Computed values

GaO (#58) | rev-vdW-DF2 | volume: 14.6 A^3/atom
NH4Mo5S10·2NH3 (#6) | r²SCAN+rVV10 | volume: 14.6 A^3/atom